{"formula": "clean Ru(0001)", "case": "reaction Hf(OtBu)4 → C16H35HfO4* + H* (by C-H scission; Hf(OtBu)4 = tetrakis(tert-butoxo)hafnium), simulation cell cross-section 1.57 nm²", "xc": "r2SCAN+rVV10", "remark": "not checked against measurements", "energy of the adsorbed products relative to the separated reactants [eV]": -3.14}